At the DFT-r2SCAN level, interstitial B in Ta3AlC in Cmcm shows an excess volume of the cell with one added B atom over the pristine cell of 8.8 Å^3 and a change in total cell magnetisation on addition of one boron atom of 0.00 μB.
At the DFT-r2SCAN level, Ti₃Sc₂Si₄ in Pnma (remark: the magnetic order is undecided) shows a maximum on-site magnetic moment of 0.38 μB, a magnetization of 0.09 T, a magnitude of the spin polarization at the Fermi level of 17 % and a magnetic energy difference ΔE = E_other − E_FM (lowest-energy other order) of 4 meV per magnetic atom.
According to DFT-HSE06, Ra4In6O13 in Iba2 has a theoretical direct band gap of 1.71 eV, a mass per unit volume of 7.96 g/cm3 and a decomposition energy ΔE_d (compound minus competing phases) of 34 meV per atom.
At the DFT-PBEsol level, the neutral Va_O defect in Sn₂HfO₆ in Pnnm shows a change in net spin moment caused by a single vacancy of 0.00 μB.
According to r2SCAN+rVV10, MgCdZn2S4 in I-4 has an energy separation to the next conduction band at the CBM of 1.16 eV, a minimum splitting between the top two valence bands near the VBM of 0.00 eV, an effective hole mass m_h* along the direction of smallest mass of 0.95 m₀, a largest principal effective mass of holes of 0.99 m₀, an energy separation between the VBM and the opposite-spin valence band edge of 0.00 eV and an energy separation to the next band at the valence band maximum of 0.00 eV.
At the DFT-PBEsol level, L12 TaRh3 in Pm-3m shows a magnetic moment per atom of 0.00 μB/atom.
At the DFT-r2SCAN level, Ga₆CoFe₅ in P2/m shows a maximum on-site magnetic moment of 2.65 μB, a magnetization of 0.00 T and a magnitude of the spin polarization at the Fermi level of 0.00 %.
At the DFT-r2SCAN level, Cu₂AgSbSe₄ in I4̄2m shows a lowest E_f (antisite pair) of 0.10 eV.